Simulation summary

When gaseous Ga(iPrCp)3 is calculated with PBE0-D3(BJ), the molecular dipole moment is 0.58 D, the orbital energy of the HOMO is -5.97 eV, the computed E_gap (HOMO-LUMO) is 5.30 eV, the ZPE is 1322.3 kJ/mol, the molar entropy under standard conditions of pressure, 298 K is 734 J/(mol K) and the strongest IR band position (harmonic) is 878 cm^-1.
We ran r2SCAN meta-GGA on interstitial B at the coincidence interface of NiAl(110) with Ta-terminated WC-type TaN(0001) (one solute atom per 1.51 nm², matched at 13:20 surface cells, rotated by 16.1°, TaN strained by 1.5% and -0.6%) (remark: not checked against measurements; an idealized interface, with no sites tried inside the TaN) and found that its E_seg at the most stable site, relative to a bulk NiAl interstitial site (negative = bound) is -3.33 eV.
When SiMe3(OH) adsorbed on a free monolayer of MoS2 (coverage 0.72 per nm², intact) is calculated with HSE06-D3//r2SCAN+rVV10 (remark: not checked against measurements), the adsorption energy, negative when adsorption is favourable is -0.53 eV.
We ran LAK on r2SCAN geometries on an O atom (bonded to 2 In and 1 Ga; 3.94 Å from the defect) at an O vacancy (charge 0; the missing O was bonded to 3 In; nearest metals In at 1.8 Å, In at 2.2 Å, In at 2.3 Å, In at 2.8 Å and Ga at 3.8 Å) in amorphous In-Ga oxide (In:Ga = 3:1) (remark: such values missed their lab check; a learned potential made the glass) and found that its ¹⁷O QCC (C_Q) is 4.48 MHz.